Q: What does r²SCAN give for TiMoNbIr [F-43m, #216] (constrained to the TiTaNbIr lattice)?
A: The electron-phonon coupling strength λ is 0.525 and the mean free path of electrons at room temperature is 8.357 nm.

Task: estimate the r²SCAN result for B31 nickel monosilicide (uniaxially strained by -3% along [001], zero transverse strain).
Answer: electron-phonon coupling strength λ 0.218 and mean free path of electrons at room temperature 15.87 nm

Task: estimate the r²SCAN result for BaCaPd2Al4 [Amm2].
Answer: electron-phonon coupling strength λ 0.348 and mean free path of electrons at room temperature 8.853 nm

Q: What does GGA-PBEsol give for VNiSi [C2/m, #12] (constrained to the TaNiSi lattice)?
A: The electron-phonon coupling strength λ is 0.479 and the mean free path of electrons at room temperature is 2.600 nm.